Relaxed structures from a DFT study of an extra O atom in amorphous TaB2

They can include metastable forms, forms that only their symmetry keeps from distorting, and reference structures, such as a clean host or a free molecule. Many lattices were held, and may come from another functional. Learned potentials proposed many of the starting structures, and made any amorphous part.

A cell of the glass (80 B and 40 Ta atoms), relaxed in r2SCAN:
120
Lattice="10.712 -0.0336 0.1383 -0.0339 10.6795 -0.0927 0.1359 -0.0929 10.4538" pbc="T T T"
B 3.646 6.785 0.149
Ta 7.08 10.284 0.067
Ta 2.408 0.438 0.198
B 6.418 5.655 0.159
B 10.289 2.999 0.346
Ta 8.292 4.086 0.34
B 4.711 5.432 0.346
B 1.952 6.552 0.411
B 4.743 9.958 0.474
Ta 10.68 7.959 0.617
B 4.068 3.778 0.877
B 9.159 0.42 1.047
B 8.019 1.759 1.018
Ta 5.149 1.563 1.159
Ta 1.646 3.132 1.165
B 9.12 6.268 1.201
Ta 5.476 7.626 1.302
B 1.848 9.089 1.274
B 3.069 7.846 1.432
B 7.436 6.165 1.499
B 8.814 9.457 1.458
B 1.03 6.148 1.736
B 10.224 3.782 1.811
B 5.847 10.024 2.006
Ta 3.165 5.53 2.13
B 7.277 9.046 2.066
Ta 5.863 4.415 2.214
Ta 0.207 10.552 2.259
B 2.169 1.281 2.448
B 7.594 2.807 2.426
B 10.24 6.569 2.481
Ta 3.57 9.94 2.535
Ta 7.877 0.589 3.034
B 3.818 7.551 3.033
B 0.691 2.136 3.052
B 6.836 6.525 3.13
B 5.514 0.558 3.224
B 5.897 2.219 3.179
Ta 8.595 4.905 3.175
Ta 1.335 7.905 3.289
B 5.073 6.337 3.403
B 2.244 2.703 3.5
Ta 0.701 4.836 3.453
Ta 9.068 8.672 3.621
B 8.474 2.633 3.941
B 9.981 1.736 4.059
B 4.474 4.762 4.056
B 2.836 4.174 4.164
B 9.961 6.671 4.239
Ta 6.039 8.839 4.186
B 3.267 8.53 4.29
B 5.362 3.324 4.387
B 8.078 6.835 4.501
B 0.247 9.594 4.495
B 9.672 0.129 4.708
Ta 1.894 0.614 4.703
B 9.766 3.468 4.656
B 3.317 2.605 4.822
B 8.014 10.038 5.039
Ta 3.142 6.296 5.099
B 3.754 9.91 5.124
Ta 6.382 5.469 5.204
B 8.046 3.708 5.275
B 0.74 6.648 5.261
Ta 5.059 1.161 5.364
B 10.467 8.012 5.478
B 4.142 8.265 5.65
Ta 1.14 3.268 5.732
B 6.438 3.191 5.812
B 10.456 1.33 5.892
B 6.701 10.217 6.049
Ta 8.031 1.45 6.106
Ta 9.416 5.383 6.073
B 5.414 7.319 6.245
Ta 1.894 8.786 6.165
B 2.974 1.881 6.386
Ta 4.284 3.863 6.539
B 3.147 0.131 6.633
B 0.883 5.55 6.557
Ta 7.662 8.019 6.597
Ta 9.847 9.906 6.764
B 3.739 7.441 7.052
B 9.961 2.323 7.216
B 2.227 4.677 7.169
B 6.167 0.66 7.332
B 5.987 2.437 7.328
Ta 4.986 9.393 7.368
B 3.39 5.914 7.566
Ta 1.166 1.01 7.721
B 2.42 3.005 7.704
Ta 8.023 3.622 7.675
B 7.907 6.119 7.737
B 7.391 10.222 7.74
B 1.6 5.981 8.046
Ta 10.428 7.291 8.055
B 0.965 9.354 8.181
B 2.673 10.041 8.216
Ta 4.114 1.393 8.326
B 6.998 1.665 8.484
Ta 0.23 3.909 8.622
B 8.553 9.301 8.649
Ta 5.378 6.632 8.715
B 6.844 8.797 8.736
B 9.051 5.331 8.758
Ta 2.572 7.843 8.999
B 7.279 5.232 9.076
B 10.209 9.728 9.108
Ta 9.214 1.231 9.313
B 4.024 9.884 9.333
B 2.195 2.405 9.35
Ta 5.705 3.568 9.521
Ta 3.022 4.707 9.473
B 0.963 6.061 9.612
B 5.394 8.814 9.666
Ta 8.121 7.245 9.902
B 0.689 1.755 9.961
B 10.019 5.826 10.082
B 7.08 1.897 10.163
B 3.687 2.439 10.281
B 10.763 0.066 10.554

A cell of the glass with one added O atom (80 B, 1 O and 40 Ta atoms), relaxed in r2SCAN:
121
Lattice="10.712 -0.0336 0.1383 -0.0339 10.6795 -0.0927 0.1359 -0.0929 10.4538" pbc="T T T"
B 3.658 6.81 0.148
Ta 7.084 10.291 0.068
Ta 2.412 0.463 0.231
B 6.429 5.658 0.154
Ta 8.292 4.081 0.349
B 4.728 5.454 0.332
B 10.296 3.015 0.41
B 1.966 6.572 0.373
B 4.733 9.988 0.485
Ta 10.692 7.964 0.614
B 4.081 3.805 0.884
B 8.003 1.754 1.026
B 9.159 0.416 1.055
Ta 1.687 3.183 1.146
Ta 5.212 1.587 1.16
B 9.134 6.265 1.214
Ta 5.487 7.625 1.302
B 1.874 9.095 1.273
B 3.099 7.88 1.446
B 8.803 9.459 1.446
B 7.448 6.147 1.502
B 1.062 6.262 1.713
B 10.306 3.601 2.011
B 7.258 9.033 2.021
B 5.825 10.028 2.022
Ta 3.182 5.591 2.111
Ta 5.858 4.437 2.206
Ta 0.184 10.473 2.254
B 7.486 2.767 2.4
B 2.031 1.321 2.459
B 10.258 6.59 2.471
Ta 3.565 9.965 2.57
B 0.524 2.187 2.949
Ta 7.836 0.534 3.016
B 3.855 7.594 3.04
B 6.815 6.536 3.126
B 5.466 0.583 3.214
B 5.851 2.227 3.203
Ta 8.558 4.928 3.167
Ta 1.372 7.926 3.286
Ta 0.823 4.956 3.426
B 5.069 6.355 3.402
B 2.144 2.687 3.557
Ta 9.065 8.606 3.574
B 9.962 3.162 3.744
B 9.826 1.542 4.033
B 8.378 2.655 3.959
B 4.462 4.787 4.036
B 2.851 4.165 4.099
B 10.001 6.657 4.227
Ta 6.063 8.63 4.163
B 3.291 8.533 4.308
B 5.247 3.299 4.404
B 7.989 6.858 4.49
B 0.228 9.544 4.499
B 9.634 0.013 4.691
Ta 1.792 0.632 4.767
B 3.337 2.602 4.83
O 10.397 3.886 4.952
B 8.021 9.976 5.042
Ta 3.152 6.287 5.122
Ta 6.344 5.472 5.199
B 0.768 6.641 5.248
B 3.712 9.911 5.166
B 7.91 3.715 5.297
Ta 5.046 1.15 5.373
B 10.442 7.973 5.471
B 4.149 8.274 5.672
B 6.371 3.205 5.836
Ta 1.306 3.315 5.815
B 10.491 1.339 5.869
Ta 8.076 1.474 6.023
B 6.712 10.213 6.04
Ta 9.391 5.444 6.077
Ta 1.874 8.765 6.165
B 5.403 7.304 6.279
B 3 1.882 6.428
Ta 4.294 3.875 6.597
B 0.893 5.6 6.601
Ta 7.652 8.03 6.591
B 3.139 0.134 6.663
Ta 9.895 9.921 6.761
B 3.745 7.458 7.071
B 9.977 2.283 7.206
B 2.254 4.718 7.21
B 6.195 0.665 7.327
B 5.996 2.444 7.341
Ta 4.989 9.409 7.377
B 3.406 5.944 7.586
Ta 8.075 3.606 7.674
B 7.369 10.198 7.735
Ta 1.196 1.019 7.766
B 2.459 3.021 7.775
B 7.941 6.143 7.766
B 1.605 6.026 8.064
Ta 10.391 7.278 8.082
B 0.961 9.341 8.182
B 2.672 10.054 8.24
Ta 4.152 1.389 8.361
B 7.005 1.683 8.476
Ta 0.227 3.893 8.663
Ta 5.402 6.659 8.706
B 6.839 8.795 8.748
B 8.557 9.341 8.66
B 9.052 5.321 8.786
Ta 2.598 7.873 9.019
B 7.294 5.23 9.078
B 10.229 9.734 9.117
Ta 9.22 1.211 9.323
B 4.024 9.897 9.349
B 2.223 2.413 9.387
Ta 5.726 3.584 9.51
Ta 3.033 4.725 9.478
B 0.968 6.062 9.616
B 5.38 8.83 9.676
Ta 8.128 7.252 9.926
B 0.695 1.777 9.98
B 7.116 1.917 10.139
B 10.025 5.818 10.103
B 3.722 2.446 10.306
B 10.774 0.076 10.573

A cell of the glass after its guest was taken out (80 B and 40 Ta atoms), relaxed in r2SCAN:
120
Lattice="10.712 -0.0336 0.1383 -0.0339 10.6795 -0.0927 0.1359 -0.0929 10.4538" pbc="T T T"
Ta 7.08 10.305 0.063
Ta 2.402 0.46 0.211
B 6.433 5.659 0.176
B 3.643 6.79 0.154
B 4.723 5.444 0.344
B 10.322 3.051 0.4
Ta 8.298 4.079 0.365
B 1.949 6.509 0.4
B 4.728 9.973 0.476
Ta 10.69 7.93 0.624
B 4.092 3.799 0.875
B 8.025 1.766 1.031
B 9.166 0.428 1.052
Ta 1.71 3.175 1.149
Ta 5.179 1.582 1.159
B 9.141 6.235 1.224
Ta 5.481 7.627 1.307
B 1.854 9.088 1.265
B 3.074 7.855 1.441
B 8.808 9.46 1.431
B 7.454 6.143 1.524
B 1.063 6.218 1.774
B 10.326 3.545 2.027
B 7.269 9.04 2.024
B 5.833 10.025 2.014
Ta 3.197 5.561 2.136
Ta 5.879 4.43 2.222
Ta 0.189 10.485 2.254
B 2.049 1.321 2.446
B 7.546 2.774 2.443
B 10.249 6.57 2.501
Ta 3.565 9.939 2.546
Ta 7.842 0.556 3.027
B 0.555 2.241 2.966
B 3.842 7.578 3.04
B 6.847 6.519 3.144
B 5.477 0.573 3.212
B 5.883 2.221 3.19
Ta 8.609 4.877 3.221
Ta 1.346 7.926 3.302
B 5.088 6.351 3.415
B 2.225 2.691 3.504
Ta 0.778 4.947 3.536
Ta 9.06 8.631 3.572
B 10.059 3.218 3.765
B 8.457 2.671 4.002
B 9.881 1.602 4.102
B 2.864 4.155 4.136
B 4.485 4.778 4.062
Ta 6.059 8.711 4.184
B 9.962 6.667 4.254
B 3.28 8.53 4.301
B 5.354 3.326 4.396
B 8.051 6.844 4.518
B 0.226 9.562 4.503
B 9.638 0.043 4.695
Ta 1.816 0.629 4.731
B 3.3 2.58 4.816
B 8.006 9.997 5.038
Ta 3.139 6.291 5.113
B 3.721 9.914 5.14
Ta 6.369 5.484 5.224
B 7.965 3.715 5.31
B 0.745 6.672 5.272
Ta 5.048 1.156 5.357
B 10.443 8.002 5.488
Ta 1.161 3.276 5.712
B 4.145 8.27 5.664
B 6.395 3.21 5.844
B 10.455 1.334 5.893
B 6.701 10.214 6.049
Ta 8.053 1.466 6.066
Ta 9.386 5.432 6.096
Ta 1.885 8.78 6.171
B 5.41 7.318 6.275
B 2.954 1.881 6.387
Ta 4.255 3.854 6.514
B 0.883 5.542 6.529
B 3.125 0.137 6.638
Ta 7.651 8.037 6.62
Ta 9.871 9.906 6.767
B 9.964 2.42 7.14
B 3.74 7.447 7.065
B 2.222 4.684 7.154
B 6.168 0.668 7.327
B 5.975 2.44 7.336
Ta 4.979 9.405 7.37
B 3.387 5.92 7.564
Ta 1.159 1.015 7.739
B 2.412 3.008 7.705
Ta 8.041 3.618 7.677
B 7.395 10.248 7.748
B 7.936 6.153 7.777
B 1.591 5.98 8.041
Ta 10.399 7.257 8.067
B 0.951 9.34 8.184
B 2.66 10.045 8.231
Ta 4.108 1.409 8.319
B 7.004 1.665 8.479
Ta 0.216 3.9 8.64
Ta 5.374 6.648 8.732
B 6.851 8.808 8.747
B 8.559 9.336 8.667
B 9.044 5.324 8.789
Ta 2.565 7.844 9.009
B 7.287 5.236 9.098
B 10.227 9.769 9.107
Ta 9.219 1.24 9.307
B 4.016 9.896 9.337
B 2.211 2.415 9.352
Ta 5.724 3.578 9.517
Ta 3.038 4.717 9.457
B 0.967 6.043 9.606
B 5.394 8.832 9.671
Ta 8.13 7.257 9.934
B 0.698 1.792 9.963
B 10.024 5.799 10.116
B 7.102 1.915 10.157
B 3.714 2.448 10.276
B 10.775 0.108 10.562

A cell of the glass with one added O atom (80 B, 1 O and 40 Ta atoms), relaxed in r2SCAN:
121
Lattice="10.712 -0.0336 0.1383 -0.0339 10.6795 -0.0927 0.1359 -0.0929 10.4538" pbc="T T T"
Ta 7.043 10.235 0.019
B 10.663 0.375 0.139
B 6.355 5.619 0.146
B 3.579 6.775 0.127
Ta 2.465 0.551 0.172
B 10.289 3.085 0.332
Ta 8.254 4.061 0.34
B 4.665 5.441 0.316
B 1.87 6.412 0.396
B 4.685 9.965 0.436
Ta 10.619 7.704 0.707
B 4.043 3.798 0.875
B 9.141 0.396 1.015
B 7.96 1.718 0.995
Ta 5.221 1.562 1.122
Ta 1.637 3.194 1.144
B 1.766 9.095 1.123
B 9.05 6.154 1.226
Ta 5.422 7.605 1.29
B 2.995 7.857 1.359
B 7.373 6.109 1.5
B 8.766 9.503 1.536
B 0.999 6.017 1.767
B 10.209 3.72 1.857
B 7.232 9.03 2.048
B 5.8 10.019 1.953
Ta 3.154 5.545 2.136
Ta 5.813 4.405 2.205
Ta 0.153 10.515 2.237
B 2.106 1.309 2.422
B 7.552 2.79 2.394
B 10.204 6.448 2.516
Ta 3.514 9.965 2.486
Ta 7.813 0.568 3.038
B 0.615 2.157 2.989
B 3.753 7.587 2.989
B 6.822 6.547 3.13
B 5.469 0.545 3.188
B 5.85 2.213 3.174
Ta 8.546 4.859 3.195
Ta 1.276 7.879 3.29
B 5.052 6.37 3.393
B 2.182 2.707 3.499
Ta 0.658 4.797 3.516
Ta 9.013 8.642 3.642
B 8.412 2.609 3.923
B 9.908 1.694 4.005
B 2.809 4.187 4.142
B 4.445 4.783 4.052
Ta 5.927 8.926 4.167
B 9.943 6.64 4.252
B 3.224 8.558 4.262
B 5.302 3.318 4.368
B 8.1 6.782 4.504
B 0.204 9.59 4.508
B 9.634 0.106 4.701
Ta 1.896 0.616 4.666
B 9.711 3.411 4.685
B 3.332 2.616 4.779
B 7.972 10.033 5.032
Ta 3.116 6.31 5.099
B 3.747 9.926 5.095
Ta 6.351 5.477 5.19
Ta 5.071 1.161 5.334
B 8.006 3.698 5.256
B 0.691 6.686 5.318
B 10.431 8.053 5.52
B 4.093 8.282 5.633
Ta 1.133 3.246 5.729
B 10.428 1.336 5.821
B 6.415 3.191 5.782
Ta 8.017 1.456 6.072
Ta 9.381 5.373 6.085
B 6.712 10.219 6.101
B 5.38 7.351 6.197
Ta 1.879 8.846 6.167
B 3.007 1.907 6.343
Ta 4.292 3.89 6.522
B 0.878 5.51 6.51
Ta 7.63 8.021 6.52
B 3.169 0.162 6.602
Ta 9.821 9.973 6.815
B 2.239 4.697 7.129
B 3.668 7.473 7.053
B 9.925 2.234 7.202
B 6.197 0.635 7.343
B 5.984 2.44 7.281
Ta 4.967 9.398 7.351
B 3.406 5.92 7.522
Ta 1.201 1.082 7.649
B 2.455 3.038 7.679
Ta 7.993 3.63 7.654
B 7.846 6.143 7.737
Ta 10.481 7.28 7.919
B 7.525 10.082 7.864
B 1.577 5.972 8.023
B 0.979 9.448 8.151
B 2.694 10.112 8.166
Ta 4.159 1.419 8.301
B 6.964 1.686 8.459
Ta 0.19 3.887 8.576
Ta 5.378 6.63 8.637
B 9.018 5.343 8.732
B 6.808 8.74 8.744
B 7.242 5.221 9.061
Ta 2.438 7.882 9.06
B 10.27 9.766 9.238
Ta 9.197 1.256 9.277
B 2.212 2.463 9.317
B 4.004 9.894 9.302
Ta 3.003 4.726 9.439
Ta 5.684 3.572 9.493
O 9.629 8.444 9.497
B 0.906 5.991 9.569
B 5.319 8.804 9.633
B 0.69 1.868 9.89
Ta 8.06 7.173 9.954
B 7.093 1.915 10.111
B 9.973 5.67 10.095
B 0.989 9.562 10.188
B 3.697 2.496 10.259

A cell of the glass after its guest was taken out (80 B and 40 Ta atoms), relaxed in r2SCAN:
120
Lattice="10.712 -0.0336 0.1383 -0.0339 10.6795 -0.0927 0.1359 -0.0929 10.4538" pbc="T T T"
B 6.378 5.654 0.141
B 3.588 6.776 0.122
Ta 2.444 0.538 0.162
B 10.295 3.087 0.338
Ta 8.26 4.067 0.335
B 4.68 5.45 0.317
B 1.877 6.429 0.412
B 4.704 9.952 0.434
Ta 10.58 7.731 0.698
B 4.052 3.804 0.867
B 9.154 0.396 1.019
B 7.973 1.717 0.992
Ta 5.213 1.563 1.113
Ta 1.641 3.196 1.148
B 1.748 9.093 1.106
B 9.052 6.151 1.224
Ta 5.416 7.62 1.291
B 2.984 7.857 1.346
B 8.775 9.42 1.423
B 7.385 6.116 1.496
B 0.988 6.04 1.772
B 10.209 3.737 1.859
B 5.812 10.021 1.933
B 7.24 9.02 2.034
Ta 3.149 5.544 2.134
Ta 5.822 4.405 2.2
Ta 0.148 10.524 2.248
B 2.109 1.304 2.415
B 7.551 2.778 2.395
B 10.19 6.466 2.52
Ta 3.511 9.968 2.481
Ta 7.83 0.551 3.024
B 0.623 2.151 3.005
B 3.752 7.585 2.986
B 6.823 6.543 3.124
B 5.474 0.538 3.177
B 5.858 2.206 3.164
Ta 8.543 4.854 3.194
Ta 1.274 7.892 3.293
B 5.049 6.365 3.385
B 2.187 2.706 3.501
Ta 0.648 4.808 3.523
Ta 9.024 8.641 3.617
B 8.412 2.601 3.923
B 9.913 1.686 4.019
B 4.443 4.783 4.047
B 2.802 4.19 4.142
Ta 5.934 8.903 4.156
B 9.929 6.646 4.259
B 3.215 8.551 4.26
B 5.292 3.312 4.361
B 8.093 6.794 4.506
B 0.2 9.594 4.536
B 9.626 0.091 4.717
Ta 1.911 0.616 4.658
B 9.694 3.399 4.703
B 3.336 2.619 4.779
B 7.974 10.017 5.034
Ta 3.093 6.308 5.104
B 3.751 9.917 5.086
Ta 6.349 5.477 5.192
Ta 5.065 1.157 5.328
B 7.995 3.699 5.263
B 0.683 6.679 5.296
B 10.432 8.056 5.526
B 4.095 8.27 5.625
Ta 1.133 3.246 5.735
B 6.411 3.183 5.78
B 10.438 1.304 5.855
Ta 8.032 1.45 6.068
Ta 9.37 5.382 6.094
B 6.709 10.214 6.091
B 5.385 7.347 6.192
Ta 1.876 8.837 6.177
B 2.998 1.9 6.344
Ta 4.291 3.889 6.531
B 0.863 5.535 6.534
B 3.168 0.156 6.591
Ta 7.648 8.026 6.559
Ta 9.778 9.928 6.891
B 2.23 4.699 7.141
B 3.671 7.469 7.054
B 9.939 2.262 7.203
B 6.174 0.636 7.325
B 5.984 2.435 7.289
Ta 4.957 9.397 7.338
B 3.404 5.921 7.528
Ta 1.203 1.053 7.669
B 2.447 3.033 7.677
Ta 7.996 3.609 7.669
B 7.881 6.152 7.749
B 7.467 10.152 7.852
B 1.582 5.989 8.035
Ta 10.425 7.262 8.021
B 0.968 9.428 8.149
B 2.716 10.105 8.15
Ta 4.145 1.419 8.3
B 6.958 1.652 8.463
Ta 0.197 3.894 8.58
Ta 5.383 6.64 8.63
B 9.013 5.327 8.737
B 6.827 8.757 8.733
B 7.258 5.237 9.067
Ta 2.451 7.898 9.073
B 10.277 9.746 9.224
Ta 9.207 1.248 9.275
B 2.216 2.464 9.318
B 4.006 9.894 9.306
Ta 3.006 4.736 9.446
Ta 5.698 3.581 9.493
B 0.922 6.014 9.588
B 5.332 8.808 9.626
B 0.701 1.872 9.899
Ta 8.105 7.231 9.941
B 7.107 1.929 10.111
B 9.975 5.726 10.077
B 0.912 9.524 10.15
B 3.7 2.493 10.257
Ta 7.214 10.134 10.45
B 10.809 0.299 10.58

A cell of the glass after its guest was taken out (80 B and 40 Ta atoms), relaxed in r2SCAN:
120
Lattice="10.712 -0.0336 0.1383 -0.0339 10.6795 -0.0927 0.1359 -0.0929 10.4538" pbc="T T T"
Ta 7.126 10.245 0.044
B 6.393 5.645 0.138
B 3.59 6.824 0.096
Ta 2.513 0.511 0.155
B 10.303 3.058 0.34
Ta 8.274 4.058 0.328
B 4.688 5.468 0.307
B 1.888 6.442 0.402
B 4.75 9.966 0.453
Ta 10.614 7.733 0.704
B 4.064 3.814 0.864
B 9.201 0.397 0.997
B 8.03 1.732 0.978
Ta 5.251 1.568 1.123
Ta 1.666 3.174 1.143
B 9.064 6.165 1.222
B 1.808 9.08 1.167
Ta 5.449 7.621 1.29
B 3.033 7.863 1.39
B 7.397 6.122 1.496
B 8.824 9.446 1.457
B 10.23 3.743 1.843
B 1.007 6.063 1.773
B 5.852 10.025 1.972
Ta 3.162 5.549 2.13
B 7.281 9.029 2.05
Ta 5.836 4.422 2.205
Ta 0.21 10.486 2.189
B 2.13 1.293 2.42
B 7.573 2.792 2.371
B 10.197 6.457 2.517
Ta 3.567 9.963 2.53
Ta 7.857 0.574 2.999
B 0.647 2.136 2.982
B 3.773 7.592 3.023
B 6.823 6.53 3.125
B 5.504 0.556 3.193
B 5.883 2.221 3.167
Ta 8.559 4.865 3.181
Ta 1.295 7.87 3.299
B 5.057 6.366 3.395
B 2.193 2.705 3.506
Ta 0.671 4.796 3.503
Ta 9.058 8.645 3.613
B 8.432 2.615 3.903
B 9.936 1.714 3.986
B 4.45 4.781 4.049
B 2.814 4.181 4.157
Ta 6 8.879 4.156
B 9.945 6.635 4.25
B 3.187 8.553 4.317
B 5.337 3.333 4.357
B 8.098 6.808 4.498
B 0.235 9.592 4.49
B 9.67 0.116 4.647
Ta 1.899 0.591 4.679
B 9.718 3.407 4.688
B 3.315 2.598 4.789
B 8.005 10.044 4.991
Ta 3.109 6.308 5.123
B 3.756 9.915 5.125
B 8.02 3.705 5.247
Ta 6.366 5.484 5.19
Ta 5.062 1.162 5.338
B 0.694 6.653 5.275
B 10.488 8.05 5.522
B 4.108 8.269 5.658
B 10.468 1.335 5.806
B 6.431 3.201 5.775
Ta 1.14 3.252 5.75
Ta 8.04 1.457 6.033
B 6.731 10.211 6.042
Ta 9.398 5.391 6.077
B 5.404 7.331 6.221
Ta 1.892 8.864 6.297
B 2.991 1.892 6.358
Ta 4.283 3.879 6.498
B 0.876 5.549 6.545
B 3.188 0.158 6.621
Ta 7.683 8.013 6.579
Ta 9.823 9.965 6.724
B 3.695 7.469 7.09
B 9.969 2.207 7.198
B 2.238 4.706 7.156
B 6.21 0.653 7.306
B 6.012 2.455 7.274
Ta 5.018 9.398 7.333
B 3.435 5.905 7.522
Ta 1.225 1.002 7.705
B 2.45 3.018 7.68
Ta 8.057 3.599 7.658
B 7.866 6.091 7.714
B 7.481 10.175 7.722
B 1.593 6.024 8.029
Ta 10.37 7.283 8.032
B 2.862 10.119 8.158
Ta 4.18 1.441 8.293
B 6.986 1.685 8.444
Ta 0.215 3.888 8.571
B 8.688 9.197 8.65
B 9.031 5.318 8.733
Ta 5.366 6.665 8.669
B 6.902 8.78 8.717
B 7.261 5.212 9.054
Ta 2.385 8.011 9.098
B 10.429 9.672 9.058
Ta 9.238 1.196 9.253
B 2.243 2.455 9.324
B 4.113 9.909 9.325
Ta 3.012 4.749 9.443
Ta 5.721 3.58 9.494
B 0.932 6.025 9.579
B 5.451 8.825 9.65
B 0.722 1.874 9.891
Ta 8.107 7.192 9.916
B 7.129 1.892 10.099
B 9.983 5.735 10.074
B 0.142 0.296 10.34
B 3.725 2.492 10.259
B 0.953 9.548 10.295

A cell of the glass with one added O atom (80 B, 1 O and 40 Ta atoms), relaxed in r2SCAN:
121
Lattice="10.8159 0.0231 0.0195 0.032 10.2956 -0.367 0.0247 -0.3637 10.6289" pbc="T T T"
B 8.02 8.922 -0.17
Ta 10.814 3.082 -0.053
B 3.72 0.085 0.146
Ta 8.636 0.865 0.235
Ta 10.299 8.835 0.167
B 6.466 1.727 0.426
B 2.41 2.971 0.442
B 4.152 6.829 0.567
B 2.518 7.236 0.82
B 3.339 1.671 1.049
B 4.758 5.307 1.045
B 5.862 6.868 1.026
B 10.711 0.91 1.126
B 5.011 0.976 1.085
B 9.428 4.899 1.096
B 1.097 10.061 1.295
B 1.512 4.137 1.355
Ta 0.407 6.27 1.391
Ta 7.871 3.416 1.531
B 2.683 0.129 1.615
B 6.39 5.258 1.566
Ta 4.37 8.945 1.579
B 8.22 9.248 1.56
Ta 8.189 6.793 1.667
Ta 5.094 3.215 1.913
B 10.57 3.865 1.943
B 9.88 2.144 1.998
B 0.668 8.623 2.146
B 6.613 8.588 2.097
Ta 1.576 2.108 2.414
B 9.73 8.309 2.378
B 2.031 7.547 2.509
B 3.937 1.06 2.626
Ta 3.043 5.224 2.611
Ta 6.745 0.69 2.677
B 0.918 4.33 3.046
B 6.952 4.955 3.174
Ta 10.095 0.169 3.29
Ta 5.488 6.744 3.263
B 8.794 2.156 3.353
B 5.704 9.172 3.465
B 9.583 7.021 3.573
Ta 9.377 4.796 3.662
B 3.098 7.258 3.877
B 4.346 0.034 4.037
B 5.118 4.482 4.027
B 7.812 6.478 3.967
Ta 7.973 8.773 3.986
O 1.182 0.841 4.096
Ta 1.775 9.172 4.11
B 1.976 3.747 4.276
Ta 7.001 3.055 4.438
Ta 0.92 6.245 4.38
B 10.37 8.316 4.383
B 8.235 0.929 4.65
Ta 3.987 2.384 4.605
B 7.623 5.304 5.163
Ta 4.559 8.406 5.348
B 6.776 6.916 5.36
B 0.87 1.086 5.526
Ta 9.876 2.571 5.502
Ta 3.623 5.605 5.48
B 3.557 0.229 5.563
Ta 6.095 0.365 5.68
B 2.348 7.542 5.657
B 1.572 2.711 5.775
B 5.222 3.971 5.762
B 1.6 4.541 5.784
B 0.57 8.003 5.825
Ta 9.966 9.954 5.948
B 8.902 4.55 5.961
B 10.59 4.933 6.016
Ta 9.227 6.901 6.098
B 7.11 8.464 6.134
B 7.797 1.815 6.22
B 2.558 1.369 6.426
B 6.126 2.524 6.436
B 0.732 3.803 7.004
Ta 2.01 9.432 7.019
B 4.885 4.939 7.135
B 3.382 7.409 7.094
Ta 7.026 4.556 7.185
B 4.917 1.81 7.328
B 9.048 1.779 7.347
B 6.263 9.346 7.293
Ta 3.092 3.465 7.442
B 10.745 8.205 7.487
Ta 1.331 6.183 7.585
B 4.384 8.905 7.633
Ta 5.748 7.03 7.718
Ta 0.425 1.708 7.906
B 5.052 0.258 7.992
B 3.641 5.832 7.976
B 2.66 1.253 8.23
Ta 9.641 4.406 8.239
B 8.048 6.485 8.242
Ta 8.452 8.774 8.186
Ta 7.056 1.303 8.407
B 10.698 9.711 8.393
B 9.287 0.543 8.505
B 1.094 3.915 8.726
B 4.894 4.826 8.762
B 1 8.306 8.943
B 3.636 -0.196 8.981
B 9.159 2.187 9.094
B 7.822 3.276 9.118
B 2.083 2.525 9.343
Ta 3.34 7.782 9.396
B 7.08 7.485 9.515
B 0.405 5.34 9.634
Ta 5.918 9.462 9.65
Ta 4.381 1.868 9.695
B 8.679 7.019 9.859
Ta 7.143 5.194 9.99
B 1.291 6.886 10.05
B 6.46 2.903 10.122
Ta 1.617 0.261 10.178
B 5.111 4.011 10.204
Ta 2.852 4.806 10.164
B 5.49 7.228 10.159
B 9.601 5.648 10.343
